{"compound": "B2 Co1 Ni3", "space_group": "Fmm2", "method": "PET-OMat-S (machine-learned potential)", "G_H [GPa]": 100.9, "VRH-averaged elastic modulus E [GPa]": 267.6}
{"compound": "monoclinic CoGe", "system": "(100) face, 17.4 Å thick", "method": "GGA-PBEsol", "remark": "doubtful: it includes the strain energy of another functional's geometry", "surface formation energy [J m-2]": 2.08}
{"compound": "θ-Al₂Cu", "space_group": "I4/mcm", "system": "Ga incorporated on the Al sublattice, 1/16 substitution", "method": "GGA-PBE", "DOS within ~0.4 eV of E_F [states/eV per atom]": 0.349}
{"compound": "In3GaAlSb5", "space_group": "R3m", "method": "HSE", "calculated band gap [eV]": 0.28}